Calculated properties

| Compound | Symmetry | Method | Result |
|---|---|---|---|
| triclinic Al7Sb2Te8 | P1 | r²SCAN+rVV10 | crystallographic density Dx 4.36 g/cm³; energy relative to the most stable decomposition products 28 meV/atom; atomization energy per atom 3.47 eV per atom |
| monoclinic FeTaO4 | P2/c | HSE06 hybrid DFT | ΔEf -2.46 eV per atom |